First-principles data

ordered Ga$_{0.25}$Sc$_{0.25}$In$_{0.5}$N (I4/mmm), at 8 GPa | DFT (PBEsol) | mean atomic volume 11.1 Å^3/atom
SrMnRhAs$_{2}$ (F222) | SevenNet-0 (machine-learned potential) | mean atomic volume 20.1 Å^3/atom
RbAgSe (P4/nmm) | PET-MAD-S 1.6 (machine-learned potential) | mean atomic volume 28.3 Å^3/atom
Sr$_{4}$Te$_{3}$ (R$\bar{3}$m), at 0.5 GPa | DFT (PBEsol) | mean atomic volume 38.8 Å^3/atom